Q: What does PBE give for hexagonal KNbSe₂ [No. 194] ((0001)-plane biaxial strain: -3%, cell clamped out of plane)?
A: The avg. NN distance rNN is 2.755 Å, the distance from selenium to the closest atom in its first coordination shell is 2.616 Å and the longest Se–neighbour distance in the first coordination sphere is 2.616 Å.

Task: estimate the r2SCAN result for La2Rh2In [P4/mbm] (on the lattice of La2Rh2Cd).
Answer: avg. NN distance rNN 2.907 Å and average of the 4 shortest interatomic distances from the In site 3.008 Å

Q: What does PBEsol give for rhombohedral ordered Sn₀.₅Si₀.₅C [No. 160] ((0001)-plane biaxial strain: +2.4%, cell clamped out of plane)?
A: The avg. NN distance rNN is 1.975 Å, the distance from carbon to the closest atom in its first coordination shell is 1.863 Å and the longest C–neighbour distance in the first coordination sphere is 2.212 Å.

Q: What does PBE give for trigonal HfMoN₂ [No. 164] ((0001)-plane biaxial strain: +3%, cell clamped out of plane)?
A: The avg. NN distance rNN is 2.274 Å, the distance from nitrogen to the closest atom in its first coordination shell is 2.267 Å and the longest N–neighbour distance in the first coordination sphere is 2.295 Å.